r2SCAN meta-GGA predicts that Ti9O17 (titanium oxide) [C2/m, No. 12] has a bulk modulus of 168 GPa.

r2SCAN meta-GGA gives VO (vanadium oxide) [C2/m, No. 12] a bulk modulus of 157 GPa.